Simulation summary

Task: estimate the r²SCAN result for yttrium aluminum oxide (Y3AlO6) in Cmc21 (at 600 K).
Answer: cubic anharmonic force as a percentage of the harmonic force at classical thermal displacements 21, percent of heat-carrying phonon scattering due to four-phonon processes 11 and percentage of lattice thermal conductivity from wave-like tunnelling 23

Q: What does r²SCAN give for calcium palladium iridium oxide (CaPdIrO6) in P-31c (at 300 K)?
A: The cubic anharmonic force as a percentage of the harmonic force at classical thermal displacements is 14, the percent of heat-carrying phonon scattering due to four-phonon processes is 4 and the percentage of lattice thermal conductivity from wave-like tunnelling is 2.

Task: estimate the r2SCAN+U result for manganese indium tantalum oxide (Mn2InTaO6) in R3 (at 600 K).
Answer: cubic anharmonic force as a percentage of the harmonic force at classical thermal displacements 23, percent of heat-carrying phonon scattering due to four-phonon processes 14 and percentage of lattice thermal conductivity from wave-like tunnelling 24

Q: What does r2SCAN+rVV10 give for gallium arsenide (GaAs) in P42/mnm (at 300 K)?
A: The cubic anharmonic force as a percentage of the harmonic force at classical thermal displacements is 18, the percent of heat-carrying phonon scattering due to four-phonon processes is 11 and the percentage of lattice thermal conductivity from wave-like tunnelling is 0.00.

Task: estimate the r2SCAN+rVV10 result for CdIn4Sb4Se in R3m (at 300 K).
Answer: cubic anharmonic force as a percentage of the harmonic force at classical thermal displacements 20, percent of heat-carrying phonon scattering due to four-phonon processes 23 and percentage of lattice thermal conductivity from wave-like tunnelling 2

Task: estimate the r2SCAN+rVV10 result for strontium calcium telluride (SrCa2Te3) in Immm (at 300 K).
Answer: cubic anharmonic force as a percentage of the harmonic force at classical thermal displacements 20, percent of heat-carrying phonon scattering due to four-phonon processes 10 and percentage of lattice thermal conductivity from wave-like tunnelling 2

Q: What does r²SCAN give for SrTiSi3O9 in P-6c2 (at 300 K)?
A: The cubic anharmonic force as a percentage of the harmonic force at classical thermal displacements is 13, the percent of heat-carrying phonon scattering due to four-phonon processes is 8 and the percentage of lattice thermal conductivity from wave-like tunnelling is 19.

Task: estimate the r2SCAN+U result for zinc cobalt fluoride (ZnCoF6) in R-3 (at 600 K).
Answer: cubic anharmonic force as a percentage of the harmonic force at classical thermal displacements 25, percent of heat-carrying phonon scattering due to four-phonon processes 18 and percentage of lattice thermal conductivity from wave-like tunnelling 17